DFT results

| formula | symmetry | system | method | remark | surface energy σ [J/m2] |
|---|---|---|---|---|---|
| Sr₅Si₇(0001) slab | P-62m, hexagonal | - | r2SCAN+rVV10 | - | 0.8 |
| Ni₅Cu₂Sb(112) slab | I4/mmm, tetragonal | non-spin-polarized | r2SCAN+rVV10 | - | 2.2 |
| TiW(010) slab | Cmmm, orthorhombic | - | DFT-r2SCAN | - | 2.5 |
| Li₂Er₂B₂TeO₁₀(010) slab | P2₁/c, monoclinic | - | DFT-r2SCAN | - | 0.9 |
| CdAlSbS(11-20) slab | R3m, rhombohedral | - | r2SCAN+rVV10 | - | 0.6 |
| MnCuGa(11-20) slab | P6₃/mmc, hexagonal | - | DFT-r2SCAN | - | 1.5 |
| kyanite (Al2SiO5) | P-1 | (010) surface | r2SCAN+rVV10 | - | 1.5 |
| RbLuCdTe3 | Cmcm | (130) surface | r2SCAN+rVV10 | - | 0.4 |
| Ta₅Re₃(103) slab | P4/mmm, tetragonal | - | DFT-r2SCAN | - | 3.4 |
| SrNiSn₂(100) slab | Cmcm, orthorhombic | non-spin-polarized | r2SCAN+rVV10 | - | 1.0 |
| D019 yttrium trialuminide(10-11) slab | - | - | DFT-r2SCAN | - | 1.4 |
| CoCu₃Al₆(10-14) slab | P3m1, trigonal | non-spin-polarized | DFT-r2SCAN | - | 1.6 |
| Mg₂ZnTe₃(101) slab | Cc, monoclinic | - | DFT-r2SCAN | - | 0.4 |
| KEr₄Ge₄(011) slab | Pnma, orthorhombic | - | DFT-r2SCAN | - | 0.7 |
| Mg₂Si₅N₈(111) slab | Cc, monoclinic | - | DFT-r2SCAN | may be polar | 2.3 |
| Sr₃CaTi₄O₁₂(20-3) slab | C2, monoclinic | - | r2SCAN+rVV10 | - | 1.3 |